Computed values

formation of gas-phase HgI2 from crystalline HgI2, layered, space group P42/nmc, Z = 8 per primitive cell; rev-vdW-DF2 (remark: this method missed its lab check on differences between like compounds); change in zero-point energy on sublimation -0.8 kJ/mol
solid Pt(C8H5F3NO)2 (C8H5F3NO has SMILES [O-]C(=Cc1ccccn1)C(F)(F)F), molecular crystal, space group P-1, Z = 2 in the primitive cell; rev-vdW-DF2 (remark: this method missed its lab check on differences between like compounds); change in zero-point energy on sublimation -2.2 kJ/mol